Simulation summary

With transition-state theory on ωB97M-V//r²SCAN+rVV10, we obtain for the reaction O-[C4H12NSi]* + Hf(NMe2)4 → O-Hf(NMe2)3* + [C4H12NSi]NMe2 (Hf(NMe2)4 = tetrakis(dimethylamido)hafnium) at a full inhibitor layer of bis(dimethylamino)dimethylsilane (bound by SiMe2(NMe2)2 + H* → SiC4H12N* + C2H7N; 2.1 per nm²), less one molecule per cell, on non-crystalline SiO2 with 4.1 surface OH groups per square nanometer (lateral cell area 1.45 nm², under 10 Pa of gas) (remark: not checked against measurements; one patch of a glass that a learned potential made; the reference layer relaxed to a lower form; the slab has a lower form; with estimated vibrations) a log10 of the net rate per site in s⁻¹ at 150 °C, ignoring competing reactions of -12.9, a log10 of the net rate per site in s⁻¹ at 250 °C, ignoring competing reactions of -11.5 and a log10 of the net rate per site in s⁻¹ at 350 °C, ignoring competing reactions of -10.5.
Calculations on the reaction [C2H5O]* + Hf(NMe2)4 → NMe2* + [C2H5O]Hf(NMe2)3 (Hf(NMe2)4 = tetrakis(dimethylamido)hafnium) at a full inhibitor layer of ethanol (bound by EtOH + OH* → C2H5O* + H2O; 4.7 per nm²), less one molecule per cell, on amorphous Ta2O5 with 4.7 OH per nm² (1.27 nm² cell, gas at 10 Pa) with transition-state theory on rev-vdW-DF2//r²SCAN+rVV10 (remark: not checked against measurements; in the adsorbed product the ligand only bridges to the surface; no saddle was found; one patch of a glass that a learned potential made; the products lie above the transition state; the slab has a lower form; with estimated vibrations) yield a log10 of the net rate per site in s⁻¹ at 150 °C, ignoring competing reactions of 4.1, a log10 of the net rate per site in s⁻¹ at 250 °C, ignoring competing reactions of 3.9 and a log10 of the net rate per site in s⁻¹ at 350 °C, ignoring competing reactions of 2.7.
With transition-state theory on ωB97M-V//r²SCAN+rVV10, we obtain for the reaction BuCCH → C6H9* + H* (by C-H scission; BuCCH = 1-hexyne) on amorphous Al2O3 with 7.2 OH per nm² (1.11 nm² cell, gas at 10 Pa) (remark: r2SCAN+rVV10 missed its lab check on sticking probabilities; a lower path may exist; includes a surface proton's move; one patch of a glass that a learned potential made; the product can fall back, so it assumes a further step that takes 1 s; the slab has a lower form; with estimated vibrations) a log10 of the net rate per site in s⁻¹ at 150 °C, ignoring competing reactions of -13.7, a log10 of the net rate per site in s⁻¹ at 250 °C, ignoring competing reactions of -14.0, a log10 of the net rate per site in s⁻¹ at 350 °C, ignoring competing reactions of -14.2 and a log10 of the net rate per site in s⁻¹ at 450 °C, ignoring competing reactions of -14.3.
Calculations on the reaction MoO2Br2 → MoO2Br* + Br* at a full inhibitor layer of acetic acid (bound by AcOH → C2H3O* + O* + ½ H2; 3.9 per nm²), less one molecule per cell, on bare Mo(110) surface (lateral cell area 1.54 nm², under 10 Pa of gas) with transition-state theory on optB88-vdW//r²SCAN+rVV10 (remark: not checked against measurements; an unconfirmed saddle; the product can fall back, so it assumes a further step that takes 1 s; with estimated vibrations) yield a log10 of the net rate per site in s⁻¹ at 250 °C, ignoring competing reactions of 1.6, a log10 of the net rate per site in s⁻¹ at 400 °C, ignoring competing reactions of 1.3 and a log10 of the net rate per site in s⁻¹ at 550 °C, ignoring competing reactions of 1.0.
Calculations on the reaction [C3H7O]* + HfCp(NMe2)3 → NMe2* + [C3H7O]Hf(C5H5)(NMe2)2 (HfCp(NMe2)3 = (cyclopentadienyl)tris(dimethylamido)hafnium) at a full inhibitor layer of isopropanol (bound by iPrOH + OH* → C3H7O* + H2O; 5.0 per nm²) on non-crystalline HfO2 with 6.7 surface OH groups per square nanometer (lateral cell area 1.19 nm², under 10 Pa of gas) with transition-state theory on r²SCAN+rVV10 (remark: not checked against measurements; from a constrained structure, not a true saddle; one patch of a glass that a learned potential made; the final products' energy is unknown; with estimated vibrations) yield a log10 of the net rate per site in s⁻¹ at 150 °C, ignoring competing reactions of -57.3, a log10 of the net rate per site in s⁻¹ at 250 °C, ignoring competing reactions of -47.7 and a log10 of the net rate per site in s⁻¹ at 350 °C, ignoring competing reactions of -41.2.
With transition-state theory on r²SCAN+rVV10, we obtain for the reaction [C6H6N]* + Mo(PhEt)2 → [C6H6N]Mo(PhEt)* + PhEt (Mo(PhEt)2 = bis(ethylbenzene)molybdenum) at a full inhibitor layer of aniline (bound by aniline → C6H6N* + ½ H2; 4.5 per nm²) on bare TiN(100) surface (lateral cell area 1.78 nm², under 10 Pa of gas) (remark: not checked against measurements; a structure isn't fully relaxed; from a constrained structure, not a true saddle; the final products' energy is unknown; with estimated vibrations) a log10 of the net rate per site in s⁻¹ at 150 °C, ignoring competing reactions of -67.6, a log10 of the net rate per site in s⁻¹ at 250 °C, ignoring competing reactions of -55.0 and a log10 of the net rate per site in s⁻¹ at 350 °C, ignoring competing reactions of -46.5.
Calculations on the reaction SiMe3(NMe2) → SiC5H15N(H)* (in which the surface's O-H bond parts, with what it took from the surface in brackets; SiMe3(NMe2) = (dimethylamino)trimethylsilane) on amorphous TiO2 with 4.1 OH per nm² (1.46 nm² cell, gas at 10 Pa) with transition-state theory on ωB97M-V//r²SCAN+rVV10 (remark: r2SCAN+rVV10 missed its lab check on sticking probabilities; no saddle was found; one patch of a glass that a learned potential made; the product can fall back, so it assumes a further step that takes 1 s) yield a log10 of the net rate per site in s⁻¹ at 150 °C, ignoring competing reactions of 3.1, a log10 of the net rate per site in s⁻¹ at 250 °C, ignoring competing reactions of -0.3, a log10 of the net rate per site in s⁻¹ at 350 °C, ignoring competing reactions of -2.6 and a log10 of the net rate per site in s⁻¹ at 450 °C, ignoring competing reactions of -4.3.
Calculations on the reaction Hf(OtBu)4 → Hf(OtBu)3* + OtBu* (Hf(OtBu)4 = tetrakis(tert-butoxo)hafnium) at a full inhibitor layer of 3-hexyne (bound by hexyne → C6H9* + ½ H2; 2.7 per nm²) on bare Cu(111) (1.48 nm² cell, gas at 10 Pa) with transition-state theory on r²SCAN+rVV10 (remark: not checked against measurements; a higher saddle may lie on the way; an unconfirmed saddle; the product can fall back, so it assumes a further step that takes 1 s; with estimated vibrations) yield a log10 of the net rate per site in s⁻¹ at 150 °C, ignoring competing reactions of -48.3, a log10 of the net rate per site in s⁻¹ at 250 °C, ignoring competing reactions of -42.1 and a log10 of the net rate per site in s⁻¹ at 350 °C, ignoring competing reactions of -37.9.